Simulation summary

## BeGeCTe (I2₁2₁2₁), -2.4% uniaxial strain along [100]
PBEsol results
mean atomic volume: 16.5 Å3/atom